Simulation summary

| formula | symmetry | case | functional | remark | result |
|---|---|---|---|---|---|
| Pt2TiSe4Te2 | P-3m1, no. 164 | +2% uniaxial strain along [11-20] | rVV10 | without LO-TO splitting | ω_max(Γ) 243 1/cm |
| Pt5Ag | C2/m, no. 12 | - | PBEsol | - | wavenumber of the lowest-lying optical phonon at the Brillouin zone centre (negative if imaginary) 81.02 1/cm |
| Sn2GaMn6Si3 | Cmmm, no. 65 | - | PBEsol | - | theoretical bandgap 0.00 eV |
| CuYAs | P6_3/mmc, no. 194 | - | r2SCAN | - | mean atomic volume 18.9 Å^3/atom |
| Al3BP3Sb | P3m1, no. 156 | - | OFR2 | - | E_form -0.17 eV per atom |
| LiPd2Au9 | P-3m1 | - | HSE06 | - | mean atomic volume 16.8 Å^3/atom |
| Ba6SeSTe4 | C2/m, no. 12 | - | PBE0 | - | theoretical minimum direct energy gap 3.208 eV |
| Al6RhSr | P4/mmm, no. 123 | - | PBEsol | without LO-TO splitting | ω_max(Γ) 390 1/cm |
| Sc3N2 | P-3m1 | +1% biaxial strain in the (0001) plane | HSE06 | - | theoretical bandgap 0.00 eV |
| Pt5Ag3 | Amm2, no. 38 | - | EAM (force field) | - | bulk modulus 217 GPa |
| YZrIn | P63/mmc | - | r2SCAN | - | mean atomic volume 25.2 Å^3/atom |
| ZrAs2O6F2 | P-3m1 | at 8 GPa | GW (G0W0 from HSE06) | - | theoretical bandgap 6.95 eV |
| As2Se3 | P-3m1, no. 164 | +2.4% biaxial strain in the (0001) plane | r2SCAN+D3(BJ) | without LO-TO splitting | ω_max(Γ) 246 1/cm |
| InSbCl6 | P312, no. 149 | - | BEEF-vdW | - | bulk modulus 13 GPa |
| AgCuB2O4 | C2, no. 5 | - | r2SCAN+rVV10 | - | E_form -1.61 eV per atom |
| HgK2SiSe4 | I-42m, no. 121 | - | M11 | - | theoretical bandgap 7.06 eV |